Simulation summary

Within PBEsol, NiPt6Ru [P4/mmm] is found to have a net magnetic moment of 0.10 μB per atom. AlCr2TiC2 [P63/mmc] was studied in AM05, where its net magnetic moment equals 0.21 μB per atom. BiCr2Te6 [P-31m] was studied in HSE06, where its net magnetic moment equals 0.52 μB per atom. CrNa3Br6 [P-31c] (same cell size and shape as Na3CrCl6) was studied in PBEsol, where its net magnetic moment equals 0.30 μB per atom. CuCoO4 [I41md] was studied in PBEsol, where its net magnetic moment equals 0.31 μB per atom. Within HSE06, Ni2PdPtFe4 [Cmmm] (at a pressure of 10 GPa) is found to have a net magnetic moment of 1.87 μB per atom. Within HSE06, CrTlIO6 [C2] (parallel magnetic moments) is found to have a net magnetic moment of 0.22 μB per atom. Within PBEsol, LiAu2Gd [Fm-3m] is found to have a net magnetic moment of 1.83 μB per atom. Within mBEEF, Ba2FeNbO6 [Fm-3m] (remark: not the ground state) is found to have a net magnetic moment of 0.50 μB per atom. Cu2EuSi2 [I4/mmm] (at a pressure of 16 GPa) was studied in rMS-RPBEl, where its net magnetic moment equals 1.33 μB per atom. Pd2Fe5Mn [I4/mmm] was studied in LAK, where its net magnetic moment equals 2.38 μB per atom. HfZrTi2V2Ru2 [P-4m2] was studied in HSEsol, where its net magnetic moment equals 0.00 μB per atom. InNi4 [Immm] (on the lattice of PtNi4) was studied in r²SCAN, where its net magnetic moment equals 0.36 μB per atom. Within PBEsol, YMnFeSi2 [F222] is found to have a net magnetic moment of 0.51 μB per atom. Within HISS, Ni6CoZr [P4/mmm] is found to have a net magnetic moment of 0.56 μB per atom. Mn4FePtPd4 [P4mm] (on the lattice of Mn4FePtNi4) was studied in HISS, where its net magnetic moment equals 2.22 μB per atom.